Simulation summary

SOGGA run on Al1 As1 In2 N2 [Imm2], (1 0 0) surface plane, 3.7 Å film finished: electron affinity χ = 3.47 eV
r2SCAN+SOC run on I1 O4 Tl1 [I4₁/a], (1 0 0) surface plane, 8.8 Å film finished: electron affinity χ = 4.99 eV